When LaGaO3 (Pnma) is measured, the density is 7.208 g/cm³ (perovskite, from unit-cell volume).
Q: What does r2SCAN meta-GGA give for orthorhombic LaGaO3 (Pnma)?
A: The crystal density is 7.21 g/cm³, the energy relative to competing phases is -16 meV atom⁻¹ and the cohesion energy is 6.02 eV atom⁻¹.

Task: estimate the r2SCAN meta-GGA result for V3N2 (R-3c).
Answer: crystal density 6.18 g/cm³, energy relative to competing phases 47 meV atom⁻¹, cohesion energy 5.87 eV atom⁻¹ and electronic density of states at the Fermi level N(EF) 0.70 per eV per atom

Task: estimate the r2SCAN meta-GGA result for KLi2Cu3As2 (R-3m).
Answer: volume 19.8 A^3/atom

Q: What does r2SCAN meta-GGA give for C3Si2Ti5 MAX phase?
A: The shear modulus is 142 GPa and the tensile modulus is 339 GPa.

Q: What does r2SCAN+U+rVV10 give for Br2Co4MgO12Te4 (C2/c)?
A: The site magnetic moment (max.) is 2.58 μ_B, the μ_0M_s is 0.00 T and the energy by which FM order is favored over the best competing order is -5 meV per magnetic atom.

Task: estimate the r2SCAN+rVV10 result for Br4Na2Sn (Cmmm).
Answer: theoretical band gap Eg 2.90 eV

Task: estimate the r2SCAN+rVV10 result for Cd2P2Ra (P-3m1).
Answer: theoretical band gap Eg 0.96 eV

Task: estimate the DFT (PBEsol) result for the (10-1) surface of ZrNb2C2 (C2/c).
Answer: electron work function 3.99 eV